beta-Si3N4 in P63/m, vacancy of N next to interstitial H, charge -1, spin 1/2, on the N site with 3 Si at a mean 1.74 Å, about C1 symmetry, nucleus: Si with 1 H at 1.71 Å and 3 N at 1.77 to 1.81 Å, 2.93 Å from the atom with the most spin / r2SCAN on HSE06 geometries (remark: this charge is never the stable one; the isotropic part lacks core polarization) / ²⁹Si isotropic hyperfine coupling constant: -444 MHz / anisotropic ²⁹Si hyperfine constant b (A∥ = a + 2b): -21.2 MHz
diamond cubic Si in Fd-3m, Ag on Si's site next to interstitial H, charge +1, spin 1/2, about C1 symmetry, nucleus: Si with 4 Si at 2.33 to 2.36 Å, 6.14 Å from the atom with the most spin / hybrid DFT (HSE06) (remark: the isotropic part lacks core polarization) / ²⁹Si isotropic hyperfine coupling constant: -7.92 MHz / anisotropic ²⁹Si hyperfine constant b (A∥ = a + 2b): -3.94 MHz
quartz (silica) in No. 154, F$_{O}$-F$_{O}$ associate, charge +1, spin 1/2, about C1 symmetry, nucleus: Si with 2 O at 1.58 Å and 2 F at 1.59 to 1.86 Å, 2.84 Å from the atom with the most spin / PBEsol on HSE06 geometries (remark: this charge is never the stable one; the isotropic part lacks core polarization) / ²⁹Si isotropic hyperfine coupling constant: -164 MHz / anisotropic ²⁹Si hyperfine constant b (A∥ = a + 2b): -13.4 MHz
4H-silicon carbide, O$_{C}$-V$_{Si}$ associate, 4H polytype, charge -1, spin 1/2, on the hexagonal site of C and the quasi-cubic site of Si, about C1 symmetry, nucleus: Si with 4 C at 1.83 to 1.90 Å, 1.83 Å from the atom with the most spin / PBEsol on HSE06 geometries (remark: the isotropic part lacks core polarization) / ²⁹Si isotropic hyperfine coupling constant: 20.5 MHz / anisotropic ²⁹Si hyperfine constant b (A∥ = a + 2b): 0.51 MHz